crystal; symmetry; case; method; unrelaxed formation energy [eV]; change of net moment [μB]
orthorhombic PdS2; -; neutral V(Pd) center, Pd-rich limit; r2SCAN+rVV10; 1.48; 0.0
Bi8Se9; R-3m; neutral Se vacancy, site 6c at 0 0 0.06, Se-rich; r2SCAN+rVV10; 2.16; 0.0